Simulation summary

According to LDA, In4SiGeS2Te4 (Amm2) (remark: doubtful: it includes the strain energy of another functional's geometry) has an energy of mixing from In2GeSTe2 and In2SiSTe2 in the I4mm structure of -1.217 meV/atom.